monoclinic calcium copper nickel silicide (Ca4CuNi3Si8) (C2/m) / r²SCAN / cell volume per atom 17.5 Å³/atom